Computed values

* LiGe₂N₃ (Cmc2₁), C substitutional on N (4-fold site), 1 in 18: SCAN net spin moment of the cell 1 μB, largest spin moment on one atom 0.393 μB
* Li₂HfWO₆ (R3), Pb substitutional on Li (3-fold site), 1 in 8: DFT-PBEsol (remark: doubtful) net spin moment of the cell 0.005 μB, largest spin moment on one atom 0.001 μB
* Cd₃Zn₃S₄Se₂ (P3m1), neutral missing Cd atom (site 3 of 3), 36-atom cell: TASK (remark: doubtful) net spin moment of the cell 0.221 μB, largest spin moment on one atom 0.047 μB
* portlandite (CaH₂O₂), P substitutional on O, 1 in 12: PBE+D3(BJ) net spin moment of the cell 0.999 μB, largest spin moment on one atom 0.357 μB
* chalcopyrite silver aluminum telluride, Hg substitutional on Ag, 12.5% Hg: PBE+D3(BJ) (remark: doubtful: the moment doesn't fit the electron count, so bands are partly filled on this k-mesh) net spin moment of the cell 0.501 μB, largest spin moment on one atom 0.114 μB
* PdNi (R-3m), In substituting for Pd, 12.5% In: DFT-PBEsol (remark: doubtful) net spin moment of the cell 6.418 μB
* Mn2TeSe (R-3m), neutral Se vacancy, 28-atom cell: DFT-PBEsol net spin moment of the cell 0.020 μB, largest spin moment on one atom 3.877 μB
* Hf₃Zr₂S₃Se₇ (P3m1), neutral missing Zr atom (site 1 of 2), 45-atom cell: rVV10 (remark: doubtful: the moment doesn't fit the electron count, so bands are partly filled on this k-mesh) net spin moment of the cell 1.702 μB, largest spin moment on one atom 0.183 μB
* ordered Sn₀.₂₅Si₀.₇₅ (P3m1), neutral missing Si atom (next to 1 Si and 3 Sn), 36-atom cell: DFT-r2SCAN (remark: doubtful) net spin moment of the cell 0.453 μB, largest spin moment on one atom 0.092 μB
* ordered Ga₀.₅Al₁.₅O₃ (R3), neutral missing Al atom (site 2 of 3), 40-atom cell: DFT-PBE net spin moment of the cell 3 μB, largest spin moment on one atom 0.252 μB
* ordered Ga₀.₇₅Al₀.₂₅N (P4̄3m), Pb substitutional on Al, 1 in 4: DFT-r2SCAN (remark: doubtful: two programs disagree under PBEsol) net spin moment of the cell 0.968 μB
* molybdenum disulfide, Nb substitutional on Mo in a sheet, 1 in 12: DFT-HSE06 (remark: doubtful) net spin moment of the cell 1 μB